monoclinic La2Cu2Au3 [#12]; LDA (remark: doubtful: it includes the strain energy of another functional's geometry); E_form -0.50 eV per atom